[PBEsol] L12 TiPt3 (Pm-3m), Ba substituting for Ti, 1 in 8: unit-cell parameter a = 3.941 Å, mean dopant-site bond length (CN = 12) = 2.925 Å, ΔV_atom/V_atom = 3.212 %
[r2SCAN] rhombohedral HfTi3VN5 (R3m, #160) (remark: doubtful: a missing or small moment may come from starting with too little spin, or none): unit-cell parameter a = 3.034 Å, c = 36.73 Å